First-principles data

- GaAs, interstitial titanium, charge +1, spin 3/2, about Td symmetry, nucleus: As with 4 Ga at 2.46 to 2.53 Å and 1 Ti at 2.85 Å, 2.85 Å from the atom with the most spin, mean of 6 alike: DD-PBE0 on HSE06 geometries (remark: the isotropic part lacks core polarization) ⁷⁵As isotropic hyperfine coupling constant a_iso -3.34 MHz, ⁷⁵As anisotropic hyperfine constant b (A∥ = a + 2b) 8.72 MHz